Computed values

With r²SCAN, we obtain for pyrochlore Yb2Ti2O7 a field gradient Vzz (Ti) of 5.07 ×10²¹ V/m², a field gradient's asymmetry (Ti) of 0.00, a quadrupole coupling size (Ti) of 30.3 MHz and a highest NQR line (Ti) of 6.49 MHz.